r2SCAN, with independent particles predicts that NbGeAs (space group P4/nmm, tetragonal) (gap: HSE06, wavelength: 365, period: 100, width: 30, height: 200) has a film n at 365 nm of 4.24 and a film extinction coefficient at 365 nm of 2.85.